Computed values

Li2CaMgBr6 [R3]
functional: DFT-PBEsol
elastic constant C33: 47.10 GPa
elastic constant C44: 14.80 GPa
Poisson's ratio (Hill average): 0.295
longitudinal speed of sound in a polycrystal: 3.517 km/s
transverse speed of sound in a polycrystal: 1.896 km/s
elastic Debye temperature: 214.7 K

Cs2SiH6 [Fm-3m], +2% uniaxial strain along [001], other dimensions held
functional: DFT (LDA)
calculated band gap: 2.10 eV

Zr2PdLi3Al2 [P3m1], on the lattice of Zr2PdCu3Al2
functional: DFT-r2SCAN
mean distance to the nearest neighbour: 2.583 Å
mean distance from the Li site to its 11 nearest neighbours: 2.717 Å

Y3AgPd2Si2Ge [Amm2], +1% uniaxial strain along [100]
functional: DFT-r2SCAN
density of states within about 0.2 eV of the Fermi level: 0.529 states/eV per atom
energy relative to the unstrained cell: 0.591 meV/atom
uniaxial stress, positive in tension: 0.924 GPa

BeHg3STe3 [Amm2]
functional: DFT-r2SCAN
bulk modulus: 48 GPa

Pt7Al [Fm-3m], +3% uniaxial strain along [111], other dimensions held
functional: DFT (LDA)
calculated band gap: 0.00 eV

GeCl2F [I4/mmm]
functional: DFT-PBEsol
calculated smallest direct gap: 1.391 eV

TaVSSe3 [P3m1]
functional: rev-vdW-DF2
density: 6.893 g/cm³
mean distance to the nearest neighbour: 2.503 Å
lattice constant a: 3.377 Å
lattice constant c: 12.22 Å
mean distance from the V site to its 6 nearest neighbours: 2.493 Å

SrPd2B2 [Fddd]
functional: DFT-r2SCAN
volume: 16.0 Å³/atom

In2Se5 [Cc]
functional: DFT (LDA)
mean electron effective mass: 0.25 m_e

Ni4Ag3 [I4/mmm]
functional: WC
density of states within about 0.2 eV of the Fermi level: 1.244 states/eV per atom
spin polarisation near the Fermi level: -70.76 %
largest spin moment on one atom: 0.542 μB

C6H8As2 [P21/c]
functional: r²SCAN+D3(BJ)
mean electron effective mass: 0.43 m_e